DFT results

We ran TM on ZrPtNi2Pd2 [#44] (remark: doubtful: the cell and its end members may not have kept one structure) and found that its ZrPtNi4–ZrPtPd4 mixing energy (F-43m endmembers as reference) is 15.45 meV atom⁻¹.